With r2SCAN+rVV10, we obtain for SnAs4Te7 (P-3m1) a Bader partial charge averaged over Sn sites of 0.66 e, a Bader partial charge averaged over As sites of 0.20 e and a Bader partial charge averaged over Te sites of -0.21 e. Calculations on Rh2Zn6Ga (C2/m) with DFT-r2SCAN yield a C44 of 81.4 GPa, a C55 of 78.1 GPa, a C66 of 51.4 GPa, a C15 of -0.9 GPa, a C25 of -1.9 GPa and a C35 of -5.3 GPa. Calculations on GdOAt (P4/nmm) with r2SCAN+rVV10 yield a me* (∥ ab) of 6.7 m₀ and an electron effective mass along c of 19 m₀. Calculations on (H3O)2SiF6·2H2O (P2_1/c) with r2SCAN+rVV10 yield an electron effective mass along b of 0.57 m₀ and an electron mass transverse to that direction of 0.55 m₀.